First-principles data

Q: What does GGA-PBEsol give for tetragonal In₂GeTe₄ (#119)?
A: The density of states within about 0.2 eV of the Fermi level is 0.588 states/eV per atom.

Q: What does r²SCAN give for triclinic WMo₂ (#2) (P = 10 GPa)?
A: The density of states within about 0.2 eV of the Fermi level is 0.506 states/eV per atom.

Task: estimate the LDA result for orthorhombic Hf₄Mn (#72) (remark: doubtful: the smearing may have much effect on the result).
Answer: density of states within about 0.2 eV of the Fermi level 1.281 states/eV per atom and largest spin moment on one atom 0.001 μB

Task: estimate the GGA-PBEsol result for monoclinic Co₃Ag₄Cu (#10).
Answer: density of states within about 0.2 eV of the Fermi level 0.917 states/eV per atom, spin polarisation near the Fermi level -64.20 % and largest spin moment on one atom 1.764 μB

Q: What does r²SCAN give for tetragonal In₂Au₂Sn₃ (#139) ([010] axis strained by +1.5%, remaining dimensions unchanged)?
A: The density of states within about 0.2 eV of the Fermi level is 0.398 states/eV per atom.

Task: estimate the vdW-DF-cx result for TaCo6Cu (P4/mmm) (+3% uniaxial strain along [001]).
Answer: density of states within about 0.2 eV of the Fermi level 1.128 states/eV per atom, spin polarisation near the Fermi level -80.72 % and largest spin moment on one atom 1.640 μB

Task: estimate the GGA-PBEsol result for BaScIrO6 (P312).
Answer: density of states within about 0.2 eV of the Fermi level 0.609 states/eV per atom, spin polarisation near the Fermi level 72.07 % and largest spin moment on one atom 0.988 μB

Task: estimate the LDA result for CsZn4Bi2As (P4/mmm).
Answer: density of states within about 0.2 eV of the Fermi level 0.227 states/eV per atom

Q: What does r²SCAN+rVV10 give for cubic CoRu₂Sb (#225) ((111) biaxial strain, ε_∥ = +3%, ε_⊥ = 0)?
A: The density of states within about 0.2 eV of the Fermi level is 0.919 states/eV per atom, the mean Fermi velocity is 2.571 10⁵ m/s, the spin polarisation near the Fermi level is -19.14 %, the largest spin moment on one atom is 2.037 μB, the orbital moment of the most magnetic element is 0.104 μB and the energy relative to the unstrained cell is 39.75 meV/atom.

Task: estimate the LDA result for tetragonal ZrPd₅In (#123).
Answer: density of states within about 0.2 eV of the Fermi level 0.242 states/eV per atom

Task: estimate the GGA-PBEsol result for cubic FeIr₃ (#221).
Answer: density of states within about 0.2 eV of the Fermi level 1.166 states/eV per atom, mean Fermi velocity 5.014 10⁵ m/s, spin polarisation near the Fermi level 2.82 %, shear modulus (Hill average) 239.2 GPa, Young's modulus (Hill average) 588.4 GPa and elastic constant C11 611.6 GPa

Task: estimate the LDA+SOC result for Hf2TiSSe5 (P3m1).
Answer: density of states within about 0.2 eV of the Fermi level 0.159 states/eV per atom